crystal	space group	system	functional	remark	result
Hf3MoRu2	P4/mmm	-	MACE-MPA-0 (machine-learned potential)	-	bulk modulus 189 GPa
NbMo2Se6	-	Va_Se (q = 0) (next to 1 Mo and 2 Nb) in a sheet, 27-atom simulation cell	HSE	doubtful	ionization energy 5.7 eV
Sc3Pd2Zn7	C2/m	Sc_Zn (q = 0) (site 2 of 3), 36-atom simulation cell	r²SCAN	-	density of states within about 0.4 eV of the Fermi level 0.678 states/eV per atom
SrRhAs	P63/mmc	Y substituting for Sr, 1 in 8	r2SCAN+SOC	-	density of states within about 0.4 eV of the Fermi level 0.733 states/eV per atom
RbNaS	P4/nmm	Pb_Na, sublattice concentration 1/8	LAK	-	net spin moment of the cell 1 μB; largest spin moment on one atom 0.233 μB
ordered Sn0.5Si2Ge1.5C	Imm2	-	r²SCAN	-	lattice constant a 3.530 Å; lattice constant b 18.51 Å; lattice constant c 5.295 Å; density 4.541 g/cm³; mean distance to the nearest neighbour 2.093 Å; shortest distance between two atoms 1.899 Å
(010)-oriented ordered In0.8Ga0.2Te surface	Immm	9.2 Å slab	r²SCAN	-	work function 4.6 eV
TaSn2	P6222	-	optPBE-vdW	doubtful: it includes the strain energy of another functional's geometry	formation energy 0.2 eV/atom